First-principles data

[r2SCAN+U] NaCe₃Br₈ (space group #166): magnetic moment at the Ce site = 1.38 μ_B
[r2SCAN] Sc₃FeGa₅ (space group #38): magnetic moment at the Fe site = 2.38 μ_B